With r²SCAN0+SOC, we obtain for rhombohedral ordered CdS0.5Se0.25Te0.25 (R3m, rhombohedral) (-0.75% strain applied along the [1-100] axis) a cell volume per atom of 28.1 Å³ per atom.
Calculations on In2Al2N3As (Pm) with PBEsol yield a mean density of states in a window of roughly ±0.4 eV centred on EF of 0.141 states/eV per atom and a largest normal-mode wavenumber at the simulation cell's Brillouin-zone center of 621.8 cm-1.
With PET-MAD-S 1.6 (machine-learned potential), we obtain for wurtzite CSi (+1% strain applied along the [11-20] axis) an E_strain of 1.348 meV/atom and a stress along the uniaxial loading direction (positive for tension) of 4.209 GPa.
With HSE06, we obtain for monoclinic ordered Mg0.4Cd0.4Hg0.2Se0.2Te0.8 (Cm, monoclinic) (-2% (010) biaxial strain) a lowest ω_opt(Γ) (< 0 if imaginary) of 22.06 cm-1.
With r²SCAN, we obtain for monoclinic AlGa2Sb3 (Cm, monoclinic) a cell volume per atom of 29.1 Å³ per atom.
Calculations on tetragonal HfPd2Pt (I4/mmm, tetragonal) with PBEsol yield an electron-phonon resistivity at 300 K of 11.6 μΩ·cm.
Calculations on tetragonal BaCdGa3 (I-4m2, tetragonal) with vdW-DF2 yield an enthalpy of formation of -0.44 eV per atom.
With r²SCAN, we obtain for orthorhombic ordered In0.25Al0.75P0.5As0.5 (Cmm2, orthorhombic) (fixed InAl3P2Sb2 cell) an avg. NN distance rNN of 2.534 Å and a ⟨dNN⟩ (As site, 4-fold coordination) of 2.592 Å.